Q: What does DFT-LDA give for a sheet of TaMoReS6 in Cm (1 layer)?
A: The ionization energy is 5.75 eV.

Task: estimate the DFT (r2SCAN) result for the (100) surface of Cd3Zn2S2Te3 in Imm2 (4.3 Å film).
Answer: ionization energy 5.28 eV

Task: estimate the DFT (r2SCAN) result for the (001) BiTeS surface in C2/m, no. 12 (22.5 Å thick film).
Answer: ionization energy 4.59 eV

Task: estimate the r2SCAN+rVV10 result for an atomically thin sheet of thallium oxychloride in Pmmn, no. 59 (2 ML).
Answer: ionization energy 7.82 eV